DFT results

DFT-PBEsol predicts that monoclinic Mg<sub>4</sub>MnCd<sub>3</sub>S<sub>4</sub>Te<sub>4</sub> [Cm] (+3% [010] uniaxial strain) has a CBM effective mass of 0.18 m_0.
hybrid DFT (HSE06) predicts that half-Heusler TiPtGe [F-43m] ([001]–[110] shear strain: +3.6%) (remark: doubtful: the result may have an error that comes from the set-up or the analysis) has a CBM effective mass of 1.99 m_0.
TPSS gives monoclinic C<sub>2</sub>H<sub>3</sub>AgClN [P2<sub>1</sub>/m] (at p = 0.5 GPa) a CBM effective mass of 1.77 m_0.
DFT (LDA) predicts that monoclinic C<sub>18</sub>H<sub>15</sub>NO<sub>2</sub> [P2<sub>1</sub>] (at p = 1.5 GPa) has a CBM effective mass of 2.14 m_0.
rVV10 gives triclinic C<sub>20</sub>H<sub>17</sub>ClN<sub>2</sub>O<sub>4</sub> [P1] (remark: doubtful) a CBM effective mass of 5.37 m_0.
DFT-PBEsol predicts that monoclinic Ca<sub>3</sub>V<sub>2</sub>O<sub>8</sub> [C2/m] has a CBM effective mass of 1.92 m_0.
HLE17 gives ScB3N4 [Cm] (remark: doubtful) a CBM effective mass of 0.84 m_0.
DFT (r2SCAN) predicts that orthorhombic NaB<sub>6</sub>C [Amm2] ((001) biaxial strain, ε = +3%) has a CBM effective mass of 0.35 m_0.
HSE12s gives rhombohedral Cu<sub>3</sub>AuS<sub>2</sub> [R32] a CBM effective mass of 0.65 m_0.
SCAN+rVV10 gives monoclinic SiO<sub>2</sub> [Cc] ((001) biaxial strain, ε = +0.75%) a CBM effective mass of 0.57 m_0. In experiments on SiO2 (amorphous), the electron mass is 0.5 m_e (film, tunnelling effective mass, thermally grown thin oxide, Fowler-Nordheim tunnelling).
EV93 predicts that CF-type CaAl<sub>2</sub>O<sub>4</sub> (at p = 8 GPa) has a CBM effective mass of 0.90 m_0.
TASK predicts that orthorhombic LuTaO<sub>4</sub> [Cmc2<sub>1</sub>] (+2% [001] uniaxial strain) has a CBM effective mass of 1.49 m_0.